With HSE06, we obtain for an O vacancy near the SiO2/polar-Al0.25Ga0.75N interfaces (interface 2 between Al0.25Ga0.75N (N face, (000-1)) and amorphous SiO2, 2.7 Å into the SiO2, 2 Si nearest neighbours) (remark: one site in one model) a total spin magnetisation in charge state 0 of 0.00 Bohr magnetons and a shortest distance between Si atoms on opposite sides of the vacancy, charge state 0 of 2.39 angstrom.
Calculations on BCl3 adsorbed on Co(0001) bearing a monolayer H overlayer in fcc hollows (coverage 1.19 × 10¹⁴ cm⁻², molecular state) with r2SCAN+rVV10 yield a closest nonbonded contact between adsorbate Cl and surface Co of 3.88 angstrom and a largest-magnitude change in B-Cl bond length on adsorption (signed) of 0.001 angstrom.
With r2SCAN+rVV10, we obtain for the etch step (*C)3CH + CF3(g) → (*C)3C• + CHF3(g) (CF3• taking H) on H-saturated diamond(111) with every topmost C atom capped by one H (0.88 nm² slab model) (remark: this method missed its lab check on barriers; semilocal DFT tends to lower or remove radicals' barriers) an energy barrier from the adsorbed reactants to the transition state of 0.18 eV, an ETS (relative to separated reactants) of -0.02 eV, a ΔE‡_rev (adsorbed products → TS) of 0.53 eV and a largest forward energy span between any two states of the reaction profile, including desorption of 0.30 eV.
With RPBE, we obtain for a single P atom adsorbed on Pd(111) (remark: not checked against measurements; the slab's magnetism may be an artefact) an adsorption energy referenced to the isolated gas-phase atom (negative if bound) of -4.910 eV.
Calculations on an O atom (neighbours Zn at 1.90 Å (which has 4 O), Zn at 1.93 Å (4 O), In at 2.14 Å (5 O)) in amorphous 1:1:2 indium-gallium-zinc oxide (defect-free, melt-quenched sample 5, broadened by 1 eV, energy scale aligned to the experimental peak of ZnO) with LAK with a full core hole on r2SCAN geometries (remark: not checked against measurements; a learned potential made the glass) yield a σ_peak (O K-edge absorption, 1st of 2 peaks) of 0.79 Mb and an oxygen K-edge photoabsorption cross section at peak 2 of 2 of 0.92 Mb.
With r2SCAN on HSE06 geometries, we obtain for Sc_Al-Si_Al in AlN (charge 0, spin 1/2, about C1 symmetry, nucleus: Al with 4 N at 1.87 to 1.90 Å, 5.32 Å from the atom with the most spin) (remark: the sign means little, as η is near 1) an aluminum-27 nuclear quadrupole coupling eQV_zz/h of 2.03 MHz.
With RPBE//rev-vdW-DF2, we obtain for the reaction iPr-amd* → CH3CH(CH3)NCCH3* + CH3CH(CH3)N* on Ni/Si-terminated NiSi(010) (axes b < a < c) (iPr-amd: N,N'-diisopropylacetamidinate) (remark: not checked against measurements; may include a sideways shift of the top layer, which this method favours) a reaction energy at infinite separation of the adsorbed species of -0.73 eV.
With HSE06, we obtain for the point defect K_Si in Si (uncharged, unpaired electrons: 1, K shifted off its ideal site) (remark: from a small supercell, whose images affect the defect strongly) a shortest K–Si distance among the neighbors of K and of its initial site of 2.89 angstrom, an interatomic distance from K to its 2nd nearest Si among the neighbours of K and of its original site of 2.90 angstrom and a K–Si distance (3rd to 4th nearest Si among the neighbors of K and of its initial site) of 3.06 angstrom.
Calculations on Ir on Ag's site at the coherent twin boundary on (111) in Ag (Fm-3m) with r2SCAN (VASP) yield a net atomic charge of Ir from Bader analysis, site nearest the fault plane of -0.5 e, a d_min(Ir–Ag) at the site closest to the fault plane of 2.869 angstrom, an off-center displacement of Ir at the site closest to the fault plane of 0.00 angstrom, a net atomic charge of Ir from Bader analysis, far from the fault of -0.5 e, a d_min(Ir–Ag) far from the fault of 2.863 angstrom and an off-center displacement of Ir far from the fault of 0.00 angstrom.
Calculations on N on O's site with added H near the interface of amorphous Al2O3 on amorphous InGaZn4O7 (6.4 Å into the amorphous InGaZn4O7 from interface 1) with r²SCAN (remark: one site in one model; a nearby site is lower; a lower state of another sort isn't counted; includes a wider rearrangement of the stack; an unsure charge correction; not checked against measurements) yield a binding energy versus interstitial H 6.9 Å into amorphous InGaZn4O7, positive if bound, p-type limit with EF at the a-InGaZn4O7 VBM of -0.44 eV.
Calculations on titanium–oxygen bond rupture by H2O2 in water, with the oxygen–oxygen bond preserved, for the Ti(OH)3–OSi(OH)3 cluster representing titanium silicate (3 additional explicit water molecules, 1 M etchant, pathway in which the metal first binds the incoming group) with B3LYP-D4/C-PCM (remark: this method missed its lab check; the metal has fewer neighbors than in many solids, so may react far more easily than its film; the metal may hold too few waters; ωB97M-V's barriers on metals are below measured ones; forms with a further bridge, which can be much lower, were left out) yield a free-energy increase ΔG at 25 °C between the two states identified by ωB97M-V as setting the barrier of 45.5 kJ mol⁻¹.
Calculations on a bilayer of α-In2Se3-type Al2Te3 (fourfold side down) on α-In2Se3-type Al2Te3 (fourfold side up) with its upper layer shifted 1/6 of the cell's long diagonal from AcBbA AcCbA stacking (sites lettered from the bottom, anions in capitals, AcBbA BaAcB is at 1/3) with r2SCAN+rVV10 (remark: not checked against measurements) yield an energy relative to AcBbA BaAcB stacking of 44.80 meV per unit cell and a vertical distance between the nearest atomic planes of adjacent layers of 3.931 angstrom.